Calculated properties

## TmMgAgAs2 [P3m1]
r²SCAN+rVV10 results
shear modulus: 45 GPa
Young's modulus: 113 GPa

## Hf4B2N3 [P-3m1]
r²SCAN results
shear modulus: 197 GPa
Young's modulus: 475 GPa

## TiNbB4 [P6/mmm]
r²SCAN results
shear modulus: 248 GPa
Young's modulus: 573 GPa

## GeTeO4 [P21/m]
r²SCAN+rVV10 results
shear modulus: 27 GPa
Young's modulus: 65 GPa

## Cs4MgBi2 [Pbca]
r²SCAN results
shear modulus: 4 GPa
Young's modulus: 10 GPa

## Ni2MnF6 [P42/mnm]
r²SCAN+U results
shear modulus: 37.8 GPa
Young's modulus: 102 GPa

## In4As3Te [I-42m]
r²SCAN+rVV10 results
shear modulus: 9 GPa
Young's modulus: 26 GPa

## Pb5Ti5O14 [P1]
r²SCAN+U results
shear modulus: 33 GPa
Young's modulus: 83 GPa

## TlCu3S2 [C2/m]
r²SCAN results
shear modulus: 17 GPa
Young's modulus: 47 GPa

## PbSn2Po3 [I4/mmm]
r²SCAN+rVV10 results
shear modulus: 27 GPa
Young's modulus: 68 GPa

## ordered NaInSb3.5As0.5 [P21/m]
r²SCAN results
shear modulus: 13 GPa
Young's modulus: 32 GPa

## Na2AuBi [Cmcm]
r²SCAN+rVV10 results
shear modulus: 14 GPa
Young's modulus: 37 GPa

## BaNd2MnSeS4 [I4/mcm]
r²SCAN results
shear modulus: 32 GPa
Young's modulus: 81 GPa

## Cd2In4Sn2AsP7 [Cm]
r²SCAN+rVV10 results
shear modulus: 32 GPa
Young's modulus: 82 GPa

## Co3P [P4/nmm]
PBEsol results
shear modulus: 115 GPa
Young's modulus: 298 GPa

## AlNb2O6 [P42/mnm]
r²SCAN results
shear modulus: 124 GPa
Young's modulus: 318 GPa

## IrPtP4 [Pbca]
r²SCAN results
shear modulus: 139 GPa
Young's modulus: 338 GPa

## HgBe2Te3 [Fdd2]
r²SCAN results
shear modulus: 29 GPa
Young's modulus: 73 GPa

## VBO4 [I-4]
r²SCAN+U results
shear modulus: 25 GPa
Young's modulus: 54 GPa

## WRu3 [P63/mmc]
r²SCAN results
shear modulus: 173 GPa
Young's modulus: 443 GPa

## Hf2Zr2Os2PdPtSb4 [C2]
r²SCAN results
shear modulus: 69 GPa
Young's modulus: 181 GPa

## 2H-MoTe2 [P63/mmc]
r²SCAN+rVV10 results
shear modulus: 30 GPa
Young's modulus: 71 GPa

## ilmenite-type MgGeO3
r²SCAN results
shear modulus: 108 GPa
Young's modulus: 271 GPa

## Zr2Si3 [Pmmn]
r²SCAN results
shear modulus: 99 GPa
Young's modulus: 239 GPa